## a-InGaZnO4 (cooling rate 270 K/ps), O atom (bonded to 1 In and 2 Ga; to 1 In and 3 Ga without the defect; 2.96 Å from the defect) at interstitial H (charge +1; as a hydroxyl; nearest metals Ga at 2.5 Å, Ga at 2.6 Å, Ga at 2.7 Å, In at 2.8 Å and Zn at 2.8 Å)
r2SCAN results
remark: such values missed their lab check; a learned potential made the glass
oxygen-17 quadrupolar coupling C_Q: 3.88 MHz
asymmetry ηQ of the quadrupole coupling tensor: 0.40